Computed values

formula & symmetry & case & theory & remark & result \\
\hline
reaction Ir(acac)(CO)2* + H* → Ir(CO)2* + Hacac* on Ir(211) precovered with 5.5 H per nm² & - & 1.82 nm² cell, Hacac: acetylacetone (enol), acac: acetylacetonate & r²SCAN+rVV10//rev-vdW-DF2 & the same calculation in rev-vdW-DF2 missed its lab check on clean surfaces' barriers; an adsorbed state may be short-lived; the barrier may be too low, as DFT didn't follow the whole path; DFT didn't follow the whole path & activation barrier from the separately adsorbed reactants 1.26 eV \\
ferroelectric orthorhombic HfO2 & - & pair made of an aluminum-for-hafnium substitution and hydrogen in an interstitial position (Al_Hf–H_i), charge -1, spin 1/2, about C1 symmetry, nucleus: Hf with 7 O at 2.05 to 2.44 Å, with the most spin & HSE06 & this charge is never the stable one; the electron may be partly the host's own & net spin on the atom (in its Voronoi cell) 0.284 electrons; net s spin on the atom (in its PAW sphere) 0.002 electrons; net p spin on the atom (in its PAW sphere) 0.003 electrons; net d spin on the atom (in its PAW sphere) 0.244 electrons \\
interstitial silicon impurity just beneath the (111) face of platinum & - & Si: 2.1 at./nm², strongest-binding site ≤ 2.15 Å deep & r²SCAN+rVV10 on rescaled rev-vdW-DF2 geometries & the same calculation in rev-vdW-DF2 missed its lab check on pure metals; metastable, as a structure with a displaced host atom lies lower & absorption energy (Si taken from solid Si, negative if exothermic) -1.47 eV; energy relative to Si on the surface 0.26 eV \\
a bilayer of WSiGeN4 (N-Ge-N-W-N-Si-N from the bottom) on MoSi2N4 in AbBcBbA BcCaCcB stacking & - & sites lettered from the bottom, anions in capitals, strained to a common lattice & HSE06 on r²SCAN+rVV10 geometries & not checked against measurements & valence band maximum relative to the vacuum above (at Γ) -5.074 eV; share of the valence band maximum on layer 1 from the bottom 97 %; share of the valence band maximum on layer 2 from the bottom 3 %; conduction band minimum relative to the vacuum above (at K) -2.967 eV; share of the conduction band minimum on layer 1 from the bottom 0.00 %; share of the conduction band minimum on layer 2 from the bottom 100 % \\
amorphous InGaO_x (In/Ga = 1/5) & - & O atom (bonded to 3 In and 1 Ga; to 2 In and 1 Ga without the defect; 2.82 Å from the defect) at interstitial H (charge -1; as a hydroxyl; nearest metals Ga at 2.2 Å, In at 2.6 Å, Ga at 2.8 Å, Ga at 2.8 Å and Ga at 3.1 Å) & LAK on r²SCAN geometries & such values missed their lab check; a learned potential made the glass; metals trap two of the electrons, and in HSE06 such forms are almost never as stable as charge +1; includes a lasting rearrangement of the glass; the sign means little, as η is near 1 & quadrupole coupling C_Q of ¹⁷O -2.56 MHz \\
a free-standing (101) film of 8 cation layers cut from polar orthorhombic (Pca21) Hf0.5Zr0.5O2 & - & polar axis c, Hf and Zr in alternate planes, 1×2 cell, with 1 × (O²⁻ added on the positive face and O²⁻ taken off on the negative face) per 74 Å² cell & r²SCAN+rVV10 & not checked against measurements; the k-mesh can miss a band edge & ionisation energy (polarization's positive face) 6.75 eV; ionisation energy (polarization's negative face) 6.06 eV; electron affinity (polarization's positive face) 2.79 eV; electron affinity (polarization's negative face) 2.10 eV; computed band gap (counting any surface states) 4.0 eV \\
initially clean Al(110) with 2.2 O atoms added per nm² & - & recoil ejection of O from the surface, O recoil perpendicular to and away from the surface, outermost site, 3 O–Al surface bonds, cell area 0.90 nm², 0 K & r²SCAN+rVV10 on r²SCAN geometries & the same calculation in r2SCAN missed its lab check on differences between elements' cohesive energies & frozen-atom removal energy (to take neutral O far away with every atom frozen) 7.46 eV \\
amorphous Si3N4 surface terminated with 4.3 NH2 and 4.3 NH per nm² & - & etch step (*N)3SiF + HF(g) → (*N)2SiF2 + *NH (HF breaking the Si-N back bond), Si center, neighbors before reaction F (1.61 Å), N (1.74 Å), N (1.74 Å) and N (1.75 Å), scission of the 1.75 Å bond, 1.16 nm² cell & transition-state theory on rev-vdW-DF2//r²SCAN+rVV10 & r2SCAN+rVV10 missed its lab check on barriers; a proton is already shared or passed in the adsorbed state; its edge-sharing tetrahedra may be unusually reactive; one patch of a glass that a learned potential made; one site of one small amorphous model; the surface is metastable, as it has a lower form & log10 of the rate constant of crossing the barrier in s⁻¹ (from the adsorbed state, 25 °C) -19.8; log10 of the rate constant of crossing the barrier in s⁻¹ (from the adsorbed state, 250 °C) -5.8; log10 of the rate constant of crossing the barrier in s⁻¹ (from the adsorbed state, 600 °C) 1.8 \\
hexagonal La2O3 & P-3m1 & Zr on La's site, charge 0, spin 1/2, about Cs symmetry, nucleus: La with 7 O at 2.32 to 2.79 Å, 3.72 Å from the atom with the most spin & HSE06 & hardly checked against measurements for such a metal; this charge is never the stable one; the isotropic part lacks core polarization & isotropic ¹³⁹La hyperfine coupling a 47.9 MHz; axial ¹³⁹La hyperfine coupling b (A∥ = a + 2b) -0.94 MHz \\
interstitial O near the interface of monoclinic HfO2(001) on amorphous SiO2 & - & 0.1 Å into the monoclinic HfO2 from interface 1, bonded to 1 O at charge +2, bonded to 2 Si at charge -2, Fermi level at the VBM of monoclinic HfO2, against O2 molecules & HSE06 & one site in one model; its depth differs with its charge; not checked against measurements & formation energy (charge +1) -0.17 eV \\
Si & - & pair made of fluorine in an interstitial position and oxygen in an interstitial position (F_i–O_i), total magnetic moment 0 μB for q = +1 and 1 μB for q = 0 & HSE06 & one charge is never the lowest (negative U); from an extrapolated curve; such barriers missed their lab check, and real ones can be far lower & classical capture barrier from the configuration-coordinate curves (electron capture at charge +1) 0.06 eV \\
gaseous Si(OMe)3(OCH2CF3) & - & name: trimethoxy(2,2,2-trifluoroethoxy)silane & G0W0@ωB97X-D3(BJ)//ωB97X-D3(BJ) & - & binding energy of occupied level 13 (counted from the highest, with levels of like energy grouped) 15.8 eV; binding energy of occupied level 14 (counted from the highest, with levels of like energy grouped) 16.4 eV; binding energy of occupied level 15 (counted from the highest, with levels of like energy grouped) 16.7 eV; binding energy of occupied level 16 (counted from the highest, with levels of like energy grouped) 16.7 eV; binding energy of occupied level 17 (counted from the highest, with levels of like energy grouped) 17.0 eV; binding energy of occupied level 18 (counted from the highest, with levels of like energy grouped) 17.3 eV \\